DFT results

## cubic VZr (Pm-3m), +1.2% uniaxial strain along [001]
PBE+rVV10L results
density of states within about 0.4 eV of the Fermi level: 1.145 states/eV per atom
largest spin moment on one atom: 1.947 μB
energy relative to the unstrained cell: 0.689 meV/atom
uniaxial stress, positive in tension: 0.990 GPa

## orthorhombic Co4NiSi10 (Immm), +1.6% biaxial strain in the (001) plane
GGA-PBEsol results
density of states within about 0.4 eV of the Fermi level: 0.304 states/eV per atom
energy relative to the unstrained cell: 5.503 meV/atom
mean in-plane stress, positive in tension: 4.530 GPa

## Sr2TiRuO6 (P4/mbm)
WC results
density of states within about 0.4 eV of the Fermi level: 0.295 states/eV per atom
spin polarisation near the Fermi level: -14.95 %
largest spin moment on one atom: 0.797 μB

## Pd3Bi2Se2 (C2/m), +3% biaxial strain in the (010) plane, other dimensions held
GGA-PBEsol results
density of states within about 0.4 eV of the Fermi level: 0.329 states/eV per atom
energy relative to the unstrained cell: 14.94 meV/atom
mean in-plane stress, positive in tension: 3.491 GPa

## orthorhombic VPt2Si3 (Pmc21)
rev-vdW-DF2 results
density of states within about 0.4 eV of the Fermi level: 0.335 states/eV per atom

## rhombohedral Pt6TeSe5 (R32)
GGA-PBE results
density of states within about 0.4 eV of the Fermi level: 0.531 states/eV per atom

## tetragonal RhTi5Al6 (P4/mmm)
DFT-LDA results
density of states within about 0.4 eV of the Fermi level: 0.769 states/eV per atom

## hexagonal Ca3TiCBi2 (P-6m2)
GGA-PBE results
density of states within about 0.4 eV of the Fermi level: 0.688 states/eV per atom

## hexagonal KW3O9 (P6mm)
GGA-PBE results
density of states within about 0.4 eV of the Fermi level: 0.130 states/eV per atom

## tetragonal Ca5Si3 (I4/mcm), on the lattice of La5Si3
r²SCAN results
density of states within about 0.4 eV of the Fermi level: 0.332 states/eV per atom

## TaNbRu2 (P4mm), at 8 GPa
WC results
remark: doubtful: the average over energy may be far from the value at the Fermi level itself, and can even change the other way
density of states within about 0.4 eV of the Fermi level: 0.860 states/eV per atom

## monoclinic ZrTi5N6 (C2/m), +2% biaxial strain in the (001) plane, other dimensions held
GGA-PBEsol results
density of states within about 0.4 eV of the Fermi level: 0.445 states/eV per atom

## monoclinic CoCd3O4 (Pm)
DFT-LDA results
remark: doubtful
density of states within about 0.4 eV of the Fermi level: 0.440 states/eV per atom

## cubic Zr3Cu2Zn (Fd-3m)
GGA-PBE results
density of states within about 0.4 eV of the Fermi level: 1.005 states/eV per atom

## orthorhombic Pd2Ge (Pnma), on the lattice of Ni2Ge
DFT-LDA results
density of states within about 0.4 eV of the Fermi level: 0.267 states/eV per atom

## PdS2 (Pa-3), on the lattice of PdSe2
GGA-PBE results
density of states within about 0.4 eV of the Fermi level: 0.627 states/eV per atom
elastic constant C11: -13.62 GPa
elastic constant C12: 57.99 GPa
elastic constant C44: 26.47 GPa